Simulation summary

formula & case & method & remark & ¹⁷O quadrupole coupling C_Q (eQV_zz/h) [MHz] & η (EFG) \\
\hline
InGaZnO₄ (amorphous, quench rate = 270 K/ps) & O atom (bonded to 1 Ga and 2 Zn at 1.81 to 1.99 Å), defect-free, quenched sample 1 & r²SCAN & such values missed their lab check; a learned potential made the glass & 4.99 & 0.56 \\